amorphous InGaZnO4 with a low mass density of 4.75 g cm⁻³, Zn atom (neighbours O at 1.89, 1.90 and 1.97 Å; H at 1.84 Å; nearest metal Zn at 2.80 Å; 1.84 Å from the defect) at an O vacancy holding two H (charge +2; as one H on metal and a hydroxyl; the missing O was bonded to 1 In and 3 Zn; nearest metals Zn at 1.9 Å, In at 1.9 Å, Zn at 2.0 Å, Zn at 3.1 Å and Zn at 3.2 Å); LAK on r2SCAN geometries (remark: such values missed their lab check; a learned potential made the glass); quadrupole coupling C_Q of ⁶⁷Zn 30.4 MHz; field-gradient asymmetry η 0.43